DFT results

compound; space group; functional; calculated band gap Eg [eV]
In2SbGa6Al3P12; C2; HSEsol; 0.29